DFT results

monoclinic Cs2Tl2IrO4 (C2/m) | r²SCAN+rVV10 | formation energy from the elements: -1.07 eV per atom
cubic La3Ga (Pm-3m) | r2SCAN | atomic volume: 30.0 Å³ per atom
monoclinic Li2InGaS4 (Pc) | r2SCAN | total magnetic moment per atom: 0.00 μB per atom
cubic Fe7Al (Im-3m) | r2SCAN | atomic volume: 11.9 Å³ per atom
Ce2NiN3 (Immm) | r2SCAN | atomic volume: 13.2 Å³ per atom
orthorhombic dichromium pentoxide (Pmmn) | r²SCAN+U | atomic volume: 13.2 Å³ per atom
rhombohedral Ba2CuNbO6 (R-3m) | r2SCAN | total magnetic moment per atom: 0.20 μB per atom
tetragonal UGa2Al (P4/mmm) | r2SCAN | largest site-resolved magnetic moment: 2.25 μ_B | magnetic polarization J: 0.00 T | magnitude of the spin polarisation of the Fermi-level density of states: 0.0 % | energy of the lowest non-ferromagnetic order relative to the ferromagnetic state: -135 meV per magnetic atom
tetragonal SrCu2 (I41/amd) | r2SCAN | formation energy from the elements: -0.03 eV per atom
orthorhombic K3ScBi2 (Ibam) | r2SCAN | atomic volume: 42.0 Å³ per atom
orthorhombic KC8Br (Pmmm) | r²SCAN+rVV10 | atomic volume: 14.5 Å³ per atom
trigonal Mn3O(CN2)2 (P-3m1) | r2SCAN | atomic volume: 11.1 Å³ per atom